Calculated properties

loss of one hydrogen atom from CH3* to give CH2* + H* on Mo(110) precovered with CH3 at 7.1 per nm², 1.12 nm² cell by harmonic transition-state theory on rev-vdW-DF2 (remark: this method missed its lab check on clean surfaces' barriers; the layer rearranges into a higher form than its reference, and a lower one may exist) => log10 of the backward rate constant in s⁻¹ (300 °C, per site at unit coverages) 4.8